Computed values

freestanding (111)-oriented Hf0.5Zr0.5O2 thin film 8 cation layers thick, cut from the ferroelectric orthorhombic Pca2_1 phase, 4 H2O adsorbed per side and 1 H⁺ moved to the negative side from the positive side for every 45 Å², alternately stacked Hf and Zr planes, polar direction parallel to c | r²SCAN+rVV10 (remark: not checked against measurements) | mean cation Bader charge QB in cation layer 7 from the positively polarised surface 2.67 e | mean cation Bader charge QB in cation layer 8 from the positively polarised surface 2.67 e
freestanding (011)-oriented HfO2 thin film 8 cation layers thick, cut from the ferroelectric orthorhombic Pca2_1 phase, c-axis polarization, substitution of 2 Cl for one O on both sides of the slab (1 per side, cell area 37 Å²) | r²SCAN+rVV10 (remark: not checked against measurements; it may have no barrier to the lower form; only metastable) | mean cation Bader charge QB in cation layer 7 from the positively polarised surface 2.66 e | mean cation Bader charge QB in cation layer 8 from the positively polarised surface 2.60 e